crystal, space group, system, functional, theoretical smallest direct gap [eV]
Bi3SbSe3Te3, Cm, +3% biaxial strain in the (001) plane, HSE06@PBE, 0.938